DFT results

α-gadolinium sesquisulfide, (0 0 1) surface plane, 7.5 Å thick film; PET-OMat-S (machine-learned potential); γ_surf: 0.63 J m⁻²
CHf2Sb (P6_3/mmc, hexagonal), Hf_Sb^{×} defect, 32-atom supercell, referenced to the pure elements; rev-vdW-DF2 (remark: doubtful: it includes the strain energy of another functional's geometry); ΔEf: 2.33 eV
C2Hf2NZr (P3m1, trigonal), Mo_Hf defect (next to 3 C and 3 N), 1/8 substitution; r2SCAN+SOC; substitutional energy: 3.10 eV
HgSe2TeZn2 (P3m1, trigonal), (11-20) surface plane, 4.2 Å thick film; HSE06 hybrid DFT; ionization potential: 6.08 eV
P2YZr (R-3m, rhombohedral), (10-10) surface plane, 11.0 Å thick film; DFT (PBEsol); γ_surf: 2.07 J m⁻²
N3WY (C2/m, monoclinic), (0 1 0) surface plane, 5.3 Å thick film; HSE06 hybrid DFT; mean distance to the closest neighbouring atom: 1.908 Å; slab thickness d between the centres of the outermost atoms: 5.150 Å; minimum interatomic distance: 1.734 Å
AgLaO2 (R-3m, rhombohedral); r2SCAN meta-GGA; elastic stiffness coefficient c44: 7.71 GPa; polycrystalline Poisson's ratio ν (Hill average): 0.392
ZrMnPt2 (I4/mmm), (100) surface, 10.0 Å film; HSE06 hybrid DFT; density of states within about 0.2 eV of the Fermi energy: 0.430 states/eV per atom; spin polarisation of the electronic states near the Fermi level: -17.20 %; largest atomic spin magnetic moment: 4.706 μB